Computed values

* Pt2AuSn4 (R-3m, rhombohedral): PET-OMat-S (machine-learned potential) stiffness matrix element C44 21.27 GPa, ν (Hill average) 0.379, longitudinal wave speed c_L in a polycrystal 3.336 km s⁻¹, polycrystalline shear wave velocity 1.473 km s⁻¹, Θ_D (elastic) 174.4 K
* Ti4PbC2Se (P-6m2, hexagonal): PET-MAD-S 1.6 (machine-learned potential) stiffness matrix element C44 85.84 GPa, ν (Hill average) 0.215, longitudinal wave speed c_L in a polycrystal 5.828 km s⁻¹, polycrystalline shear wave velocity 3.511 km s⁻¹, Θ_D (elastic) 473.2 K
* Sc2FeIn (P4/mmm): PET-OMat-S (machine-learned potential) stiffness matrix element C44 47.99 GPa, ν (Hill average) 0.275, longitudinal wave speed c_L in a polycrystal 4.936 km s⁻¹, polycrystalline shear wave velocity 2.751 km s⁻¹, Θ_D (elastic) 343.2 K
* LaTaSbO6 (P312, trigonal): CHGNet 0.3.0 (machine-learned potential) stiffness matrix element C44 25.61 GPa, ν (Hill average) 0.395, longitudinal wave speed c_L in a polycrystal 4.819 km s⁻¹, polycrystalline shear wave velocity 2.008 km s⁻¹, Θ_D (elastic) 273.9 K